Calculated properties

HSE06 predicts that NiInTeO6 [P42nm] has an ε$_∞$ of 5.57, a n of 2.36, a n$_{max}$ − n$_{min}$ of 0.479, a sub-bandgap reflectance of 0.164 and an α$_e$ of 14.7 Å³ per formula unit.